DFT results

Within WC, HfZr2Ti3Al6 in C2/m is found to have an electronic DOS in a window of about ±0.4 eV centered on the Fermi energy of 0.818 states/eV per atom.
Within r²SCAN, La2PdCuGe2 in P-6m2, hexagonal (remark: without LO-TO splitting) is found to have a highest optical phonon frequency at Γ of 227 cm-1.
Within r²SCAN+D3(BJ), HfZrGe2O8 in I-4m2, tetragonal ((100)-plane biaxial strain: -1.5%) is found to have an average ε∞ of 4.050 and an isotropically averaged refractive index n(λ → ∞) of 2.013.
Within PBEsol, Hf2ZrTa3Ti6 in Cmmm, orthorhombic (in the Hf2ZrTa3Mn6 lattice) (remark: without LO-TO splitting) is found to have a highest optical phonon frequency at Γ of 277 cm-1.